r²SCAN on r²SCAN+rVV10 geometries run on HfO₂(-111) (monoclinic, hydroxylated, 2.3 terminal OH nm⁻² + 2.3 bridging OH nm⁻²), Hf atom (in C2H6HfN; bonded to N, and to 4 O of the surface) of the adsorbed product of the step O-H* + (O)2Hf(NMe2)2* → (O)3Hf(NMe2)* + HNMe2 (earlier: Hf(NMe2)4 binds at O-H and loses NMe2 as HNMe2, then the grafted group loses NMe2 as HNMe2 to another O-H), adsorbed at a surface density of 0.76 × 10¹⁴ per cm² (remark: the product may have lower forms) finished: ground-state QTAIM charge of Hf = 2.44 e, Bader atomic charge q(Hf) in the core-hole final state, hole charge counted = 2.54 e, change in adsorbate Bader electron population from the ground state to the core-hole state (overestimates electron transfer) = 0.59